Relaxed structures from a DFT study of the aqueous cleavage of the Y-O bond of Y(OH)2(H2O)-OY(OH)2(H2O) (a cluster model of Y2O3) by OH⁻; 3 further explicit waters, hydrolysis

They can include metastable forms and fragments. Learned potentials proposed many of the starting structures.

The products' complex (15 H, 11 O and 2 Y atoms, charge -1, singlet), relaxed in B3LYP-D4 in a continuum of water:
28
pbc="F F F"
O 2.276 0.387 0.044
Y 0.453 1.848 -0.643
O 0.462 0.167 -2.325
O 0.063 1.906 1.557
O -0.616 3.506 -1.648
Y -0.327 -2.128 0.775
O -0.632 -4.121 1.546
O -0.771 -0.378 2.341
O 0.379 -2.187 -1.339
O -2.326 -1.423 0.02
O 1.79 -1.715 1.415
O -1.85 1.021 -0.591
O 2.219 3.136 -0.929
H 2.901 0.132 -0.65
H -0.246 0.229 -2.983
H 0.775 2.219 2.133
H -0.427 0.558 2.052
H -1.457 -4.618 1.462
H -1.71 -0.259 2.546
H 1.219 -2.631 -1.525
H 0.432 -0.802 -1.955
H 1.985 -1.539 2.345
H 2.112 -0.46 0.606
H -1.571 3.414 -1.765
H -2.71 -1.879 -0.742
H -2.071 0.045 -0.353
H 2.103 4.007 -1.33
H -2.453 1.565 -0.064
